Compound & Symmetry & Case & Method & Remark & ω$_{max}$(Γ) [cm-1] \\
\hline
TiPtCuAl & F-43m & - & PBEsol & without LO-TO splitting & 286 \\
CsTlI2 & R3m & - & PBEsol & without LO-TO splitting & 70 \\
FrK$_{2}$F$_{3}$ & P$\bar{3}$m1, no. 164 & -1.2% axial strain in the [0001] direction & PBEsol & without LO-TO splitting & 267 \\
KLiCu2Br4 & I222 & +1% uniaxial strain along [010] & HSE06 & without LO-TO splitting & 299 \\
Ca$_{3}$AlO & Pm$\bar{3}$m, no. 221 & uniaxial [110] strain of +1%, laterally clamped & MACE-MPA-0 (machine-learned potential) & without LO-TO splitting & 260 \\
BaAl$_{2}$As$_{2}$ & R$\bar{3}$m, no. 166 & - & PET-OMat-S (machine-learned potential) & without LO-TO splitting & 399 \\
ZrTa$_{2}$C & Cmmm, no. 65 & - & vdW-DF-cx & without LO-TO splitting & 752 \\
NaBrF$_{2}$ & P6$_{3}$/mmc, no. 194 & - & BEEF-vdW & without LO-TO splitting & 483 \\
PtNiGeSi & Pmm2 & - & r²SCAN & without LO-TO splitting & 398 \\
MgHfZnGa & Pmmm & on the lattice of MgTiZnGa & r²SCAN & without LO-TO splitting & 335 \\
stannite Cu2ZnGeSe4 & I-42m & -3.6% uniaxial strain along [100], other dimensions held & PET-MAD-S 1.6 (machine-learned potential) & without LO-TO splitting & 263 \\
ordered Sn$_{0.25}$Ge$_{0.75}$Se & Pm, no. 6 & - & LDA & without LO-TO splitting & 215 \\
MgCdSi2P4 & I-4 & - & PBEsol & without LO-TO splitting & 477 \\
ordered Ca$_{0.5}$Sr$_{0.5}$Se$_{0.5}$Te$_{0.5}$ & R3m, no. 160 & - & WC & without LO-TO splitting & 215 \\
VMoGe$_{4}$ & C2/m, no. 12 & - & r²SCAN & without LO-TO splitting & 278 \\
Mg4Au4GaHg3 & P-43m & - & AM05 & without LO-TO splitting & 239 \\
SrGeNb$_{2}$O$_{8}$ & C2/m, no. 12 & -2% equibiaxial strain in (001) & r²SCAN & without LO-TO splitting & 917 \\
WRuAl2 & P4/mmm & - & PBEsol & without LO-TO splitting & 363 \\
MoPd$_{2}$ & Immm, no. 71 & - & HSE06 & without LO-TO splitting & 218 \\
Y$_{2}$IrAgC & P4/mmm, no. 123 & - & PET-OMat-S (machine-learned potential) & without LO-TO splitting & 836 \\
B2 TiRu & - & [001], [110] shear strain component = +4.5% & r²SCAN & without LO-TO splitting & 241 \\
ordered Ba$_{0.5}$Sr$_{1.5}$MgAs$_{2}$ & Cm, no. 8 & - & r²SCAN & without LO-TO splitting & 275 \\
Mg$_{2}$Al$_{2}$S$_{3}$Te$_{2}$ & P$\bar{3}$m1, no. 164 & - & rev-vdW-DF2 & without LO-TO splitting & 548 \\
Sc$_{2}$AlN$_{3}$ & I4/mmm, no. 139 & pressurized to 4.5 GPa & GAM & without LO-TO splitting & 700 \\